Within BEEF-vdW, a Bi-on-Ge substitution in YAlGeO5 in Pbam, orthorhombic (sublattice concentration 1/4) (remark: doubtful: it includes the strain energy of another functional's geometry) is found to have a substitution energy E_sub of 3.9 eV.

Within DFT (r2SCAN), the (10-10) surface of La6Ag2Zn in P-3m1 (14.1 Å film) (remark: doubtful) is found to have an electronic DOS in a window of about ±0.2 eV centered on the Fermi energy of 1.055 states/eV per atom.

Within GAM, a neutral H interstitial in CsLaPbF6 in P3 (27-atom cell, from the pure elements) (remark: doubtful: it includes the strain energy of another functional's geometry) is found to have a defect formation energy of 2.5 eV.

A Ti-on-Cr substitution in CrRhPtPd in P4mm, tetragonal (sublattice concentration 1/8) was studied in DFT (PBEsol), where its electronic DOS in a window of about ±0.4 eV centered on the Fermi energy equals 0.953 states/eV per atom, its degree of spin polarisation around E_F equals 3.43 %, its net spin magnetisation per cell equals 1.98 μB and its maximum local spin moment equals 1.720 μB.

A Pb-on-In substitution (next to 3 As and 1 P) in In4Ga2PAs5 in C2, monoclinic (sublattice concentration 1/12) was studied in DFT (r2SCAN) (remark: doubtful), where its substitution energy E_sub equals 1.4 eV.

A neutral N vacancy (site 2 of 2) in Ga4N3P in I-42m (32-atom cell) was studied in DFT (r2SCAN), where its mean outward NN displacement Δr around the defect equals -0.009 Å and its displacement d_max of the most displaced host atom equals 0.168 Å.

B substituting for C (site 5 of 8) in Zr3Si5C8 in P3m1 (1 in 24) was studied in HSEsol, where its calculated largest spacing between adjacent energy levels near the Fermi level equals 1.239 eV, its calculated occupied-unoccupied gap equals 1.239 eV, its net spin magnetisation per cell equals 1 μB and its maximum local spin moment equals 0.332 μB.

Within PET-OMat-S (machine-learned potential), a La-on-Y substitution (site 3 of 3) in Mg4Y5Ag in P4/mmm, tetragonal (sublattice concentration 1/20) is found to have a substitution energy E_sub of 0.1 eV.

A neutral vacant Mn site in Fr2MnCl4 in I4/mmm, tetragonal (28 atoms per supercell) was studied in LC-ωPBE (remark: doubtful), where its calculated largest spacing between adjacent energy levels near the Fermi level equals 6.515 eV.

Within rVV10, a neutral O interstitial in ordered W0.5Mo0.5S1.25Te0.75 in P3m1, trigonal (48-atom cell, chemical potentials of the pure elements) (remark: doubtful: the cells may differ in a second way, such as a distortion that only some of them made, so their differences needn't come from the stated change) is found to have a defect formation energy of -1.3 eV.

A neutral vacant Pd site (site 3 of 3) in Pd5Cu3 in Cmmm, orthorhombic (32 atoms per supercell) was studied in DFT (PBEsol), where its electronic DOS in a window of about ±0.4 eV centered on the Fermi energy equals 0.942 states/eV per atom.

Within DFT (r2SCAN), a neutral vacant P site in MnMoP2 in P6_3/mmc, hexagonal (32-atom cell, chemical potentials of the pure elements) (remark: doubtful) is found to have a defect formation energy of 2.9 eV.

The (100) surface of SmAu2Si2 in I4/mmm (6.4 Å film) was studied in DFT (PBEsol), where its work function φ equals 4.2 eV.

Within DFT (PBEsol), Fe substituting for Mn in L12 MnPt3 in Pm-3m (1 in 8) (remark: doubtful) is found to have an electronic DOS in a window of about ±0.4 eV centered on the Fermi energy of 0.796 states/eV per atom.

Fe3Co2Ni in P3m1, trigonal was studied in PET-OMat-S (machine-learned potential) (remark: not the ground state; without LO-TO splitting), where its highest optical phonon frequency at Γ equals 278 cm-1.

Within r²SCAN+SOC, the (10-10) surface of Y3As2Bi in P-3m1 (10.7 Å film) (remark: doubtful: it includes the strain energy of another functional's geometry) is found to have a surface energy γ of 1.6 J m-2.

Within DFT (r2SCAN), an As-on-Se substitution (next to 4 Zn) in ordered Cd0.5Zn0.5S0.25Se0.75 in R3m, rhombohedral (sublattice concentration 1/12) (remark: doubtful: the moment doesn't fit the electron count, so bands are partly filled on this k-mesh) is found to have a net spin magnetisation per cell of 0.556 μB and a maximum local spin moment of 0.127 μB.

A N-on-O substitution (site 8 of 8) in ordered Ta1.5Nb0.5O5 in Cm, monoclinic (10% N-doped) was studied in PBEsol+SOC, where its net spin magnetisation per cell equals 1 μB, its maximum local spin moment equals 0.466 μB and its largest absolute orbital contribution to an atom's magnetic moment equals 0.003 μB.

A Pb-on-Al substitution in In3Ga2AlAs6 in Pm, monoclinic (sublattice concentration 1/4) was studied in DFT (PBEsol), where its unit-cell edge length a equals 7.250 Å, its b-axis lattice constant equals 4.189 Å, its c lattice constant equals 10.23 Å, its mean dopant–neighbour distance over the 4 closest atoms equals 2.736 Å and its relative change in volume per atom equals 1.831 %.

Within DFT (r2SCAN), the (11-20) face of Sr2NH in R-3m, rhombohedral (13.2 Å thick) is found to have a calculated energy band gap of 1.2 eV.

Within mBEEF, a two-dimensional crystal of NpO2F2 in R-3m, rhombohedral (2-layer slab) is found to have an ionisation energy of 8.2 eV.

The (110) face of Zr3GaN in Cmcm, orthorhombic (6.4 Å thick) was studied in hybrid DFT (HSE06), where its calculated energy band gap equals 0.0 eV.

Within hybrid DFT (HSE06), a (110) film of RhCo (about 9 Å thick ({100} on the underlying cubic axes)) is found to have a net spin moment of 1.6 μ_B/atom.

Within DD-RSH-CAM, F substituting for O (5-fold site) in RbLiCrO4 in P31c (4.17% F) is found to have a calculated occupied-unoccupied gap of 6.441 eV, a net spin magnetisation per cell of 1 μB and a maximum local spin moment of 1.131 μB.

An Ag-on-Cu substitution in elpasolite Rb2NaCuF6 (sublattice concentration 1/4) was studied in DFT (r2SCAN), where its net spin magnetisation per cell equals 4 μB and its maximum local spin moment equals 1.151 μB.

Within GAM, the (110) surface of TiNi3Zn2 in P4/mmm (3.8 Å film) is found to have a work function φ of 3.9 eV.

Within DFT (PBEsol), a two-dimensional crystal of WMo2S5Te in Cm, monoclinic (1L) is found to have a calculated energy band gap of 1.6 eV.

Within mBEEF, a Se-on-Sb substitution (site 4 of 7) in InGa5AlSb7 in Cm, monoclinic (sublattice concentration 1/21) (remark: doubtful: it includes the strain energy of another functional's geometry) is found to have a substitution energy E_sub of 0.1 eV.

Within rVV10, a neutral S-on-Re antisite (site 1 of 2) in Mo3Re2S7Te3 in Cm, monoclinic (30-atom cell, chemical potentials of the pure elements) is found to have a defect formation energy of 1.9 eV.

SrRh2Al2 in P4/nmm was studied in DFT (PBEsol), where its K_0 equals 102 GPa.

TlCoBiCl6 in P312, trigonal was studied in DFT (r2SCAN), where its maximum local spin moment equals 2.649 μB.

Within optB86b-vdW, the neutral W self-interstitial in Zr3WN6 in Cmc2_1, orthorhombic (40-atom cell, chemical potentials of the pure elements) (remark: doubtful: it includes the strain energy of another functional's geometry) is found to have a defect formation energy of 3.1 eV.